## MgCu<sub>2</sub>Ag (R-3)
r2SCAN meta-GGA results
ΔE<sub>f</sub>: -0.08 eV/atom

## Ti<sub>7</sub>CrC<sub>8</sub> (Fm-3m)
r2SCAN meta-GGA results
B<sub>0</sub>: 257 GPa

## silver orthovanadate (P2<sub>1</sub>2<sub>1</sub>2<sub>1</sub>)
HSEsol results
ΔE<sub>f</sub>: -1.10 eV/atom

## NiAl<sub>3</sub>O<sub>5</sub> (Pmmm)
r2SCAN+U results
ΔE<sub>f</sub>: -2.73 eV/atom

## Ni2Ti3N3 (I4/mmm)
DFT (PBEsol) results
magnetic moment: 0.00 Bohr magnetons per atom

## Y<sub>2</sub>GeTe<sub>4</sub> (C222)
r2SCAN+rVV10 results
density: 5.51 g cm⁻³
decomposition energy ΔE<sub>d</sub> (compound minus competing phases): 27 meV/atom
E<sub>coh</sub>: 4.45 eV/atom

## LaYMgO<sub>4</sub> (P4<sub>1</sub>22)
r2SCAN meta-GGA results
volume per atom: 15.6 Å3/atom

## WSeF<sub>2</sub> (P4/mbm)
r2SCAN+U+rVV10 results
ΔE<sub>f</sub>: -1.53 eV/atom

## ScInSb<sub>2</sub> (P2/m)
r2SCAN+rVV10 results
ΔE<sub>f</sub>: -0.43 eV/atom

## LaCu2InO5 (P1)
r2SCAN meta-GGA results
calculated minimum direct band gap: 0.58 eV

## Pd<sub>6</sub>GeSb<sub>2</sub> (P-62m)
r2SCAN meta-GGA results
rigidity modulus: 25 GPa
Young's modulus: 70 GPa

## Cr<sub>5</sub>AlC<sub>4</sub> (P6<sub>3</sub>/mmc)
DFT (PBEsol) results
B<sub>0</sub>: 188 GPa

## Sn2SiO6 (P21/c)
r2SCAN+rVV10 results
density: 5.86 g cm⁻³
decomposition energy ΔE<sub>d</sub> (compound minus competing phases): 99 meV/atom
E<sub>coh</sub>: 5.43 eV/atom

## MnFe (Pm-3m)
r2SCAN meta-GGA results
magnetic moment: 0.00 Bohr magnetons per atom

## KCoO<sub>2</sub> (P1)
r2SCAN meta-GGA results
magnetic moment: 0.00 Bohr magnetons per atom

## LiZn<sub>2</sub>CoMn<sub>2</sub>O<sub>8</sub> (P2<sub>1</sub>2<sub>1</sub>2<sub>1</sub>)
r2SCAN+U results
magnetic moment: 0.00 Bohr magnetons per atom